compound, symmetry, case, method, remark, result
4H-SiC, -, "defect pair of the C vacancy and an O atom occupying a C lattice site (V_C–O_C), on a hexagonal C lattice site and a quasi-cubic C lattice site, respectively, total spin moment 1 μB in the +3 charge state and 0 μB in the +2 charge state", HISS, one charge is never the lowest (negative U); the pair isn't bound at some charges; such values missed their lab check, "classical (Franck-Condon) emission energy for radiative electron capture at charge +3 2.48 eV; vertical excitation energy from the VBM to the defect level, initial charge state +3 1.20 eV"
wurtzite GaN, -, "defect pair of the Ga vacancy and a Fe atom occupying a Ga lattice site (V_Ga–Fe_Ga), overall spin moment 2 μB when the defect charge is 0, 3 μB when it is -1", DFT (r2SCAN), the spin is unsure; may be a broken-symmetry spin state; such energies were too low in their lab check, "classical (Franck-Condon) emission energy for radiative electron capture at charge 0 1.05 eV; Franck-Condon photoionization energy for electron release from charge -1 1.75 eV; vertical optical emission energy, defect to valence band, charge -1 before capture 0.61 eV; vertical excitation energy from the VBM to the defect level, initial charge state 0 1.32 eV"
diamond cubic Si, Fd-3m, "C on Si's site next to S on Si's site, net spin 1 μB at charge +1 and 0 μB at charge 0", hybrid DFT (HSE06), such energies were too low in their lab check, "classical (Franck-Condon) emission energy for radiative electron capture at charge +1 0.61 eV; Franck-Condon photoionization energy for electron release from charge 0 0.83 eV; vertical optical emission energy, defect to valence band, charge 0 before capture 0.31 eV; vertical excitation energy from the VBM to the defect level, initial charge state +1 0.53 eV"
HfZrO4, "Pc, monoclinic", "S atom occupying an O lattice site (S_O), O site, CN = 2 Hf + 1 Zr, ⟨d⟩ = 2.11 Å, M = 0 μB (q = +4) and 1 μB (q = +3), metastable geometry for q = +4", hybrid DFT (HSE06), it has rearranged away from the named sites; one charge is never the lowest (negative U); such energies were too low in their lab check, classical (Franck-Condon) emission energy for radiative electron capture at charge +4 1.92 eV